With HSE06, we obtain for C on O's site next to N on O's site in alpha-quartz SiO2 (space group P3221) (remark: C_O–N_O(+3) may not be converged; the host may rearrange around C_O–N_O(+3)) a metastable E(2+/3+) - E_VBM of 1.86 eV and a metastable E_CBM - E(2+/3+) of 5.92 eV. Calculations on neutral V_Na in Ir2 Na1 P2 (space group I4/mmm) (Na-rich growth conditions) with r2SCAN yield a defect formation enthalpy ΔHf of 1.2 eV. Calculations on a neutral Zr vacancy in Zr5NiSb3 (space group P63/mcm) (site 4d at 1/3 2/3 0, Zr-rich) with r2SCAN yield a defect formation enthalpy ΔHf of 1.4 eV. With r2SCAN+rVV10, we obtain for As1 Cu3 F6 O2(100) surface (space group C2/m) (O-terminated, with 2 Cu beneath) a vacuum work function of 5.8 eV. Calculations on neutral V_Hf in Hf1 In9 La2 (space group P4/mmm) (Hf-rich growth conditions) with r2SCAN yield an energy of formation with atoms fixed at their unrelaxed positions of 0.69 eV. Calculations on a self-trapped hole in rock-salt MgSe (space group Fm-3m) with r2SCAN (remark: no self-trapped carrier was found) yield a self-trapping energy of 0.00 eV. With r2SCAN, we obtain for the (100) surface of magnesium tetraborate (MgB4O7) (space group Cmcm) (O-terminated, with B beneath) a Δz of surface O (positive away from the slab center) of 0.06 Å. Calculations on interstitial H in CsTmS2 (space group R-3m) with DD-RSH-CAM (remark: 4f levels left out) yield an E(-/+) - E_VBM of 2.53 eV and an E_CBM - E(-/+) of 1.15 eV. With r2SCAN+rVV10, we obtain for Cr1 Nb2 Te6 (space group P-1) an exfoliation energy per unit area of 22.2 meV/Å^2, an energy per atom required to isolate a layer from the bulk of 88 meV atom⁻¹, an exfoliation energy E_exf referenced to a more stable stacking sequence of 23.0 meV/Å^2, a monolayer density of states at the Fermi level of 0.30 per eV per atom and a monolayer WF of 5.01 eV. With r2SCAN, we obtain for Gd1 O1 Sn1(101) surface (space group P4/nmm) (Sn-terminated, with O beneath) a tensile surface stress τ averaged over in-plane directions of 0.5 N/m. Calculations on Au1 Zn4 Zr1(0001) surface (space group P6/mmm) (terminated by half a plane of Au, with 2 Zn beneath) with r2SCAN yield a surface energy of 1.1 J m⁻². Calculations on strontium tetrafluoroborate (Sr(BF4)2) (space group P-3m1) with r2SCAN+rVV10 yield a lattice strain on going from bulk to free-standing monolayer of 2.0 %, a bulk interlayer spacing of 4.71 Å and a min. interlayer contact length of 2.90 Å. Calculations on a random alloy of Cd0.629Mg0.371Te (space group F-43m) with HSE06 yield a calculated energy band gap of 2.2 eV. Calculations on the (100) surface of La2HfSe5 (space group Pnma) (ending in Se over Se and 2 La) with r2SCAN yield a Δz of surface Se (positive away from the slab center) of 0.10 Å. Calculations on Ca5 Sn1 Te6(131) surface (space group C2/m) (Ca5 Sn1 Te6-terminated, with Ca5 Sn1 Te6 beneath) with r2SCAN+rVV10 yield a Δz of surface Ca (positive away from the slab center) of -0.12 Å, a Δz of surface Te (positive away from the slab center) of 0.06 Å and a Δz of surface Sn (positive away from the slab center) of -0.10 Å. Calculations on V_O in A-type dysprosium(III) oxide (1a site (0, 0, 0), most favorable growth conditions for the defect) with r2SCAN with HSE06 band edges (remark: further charges may be stable) yield a defect formation energy at mid-gap of -2.32 eV.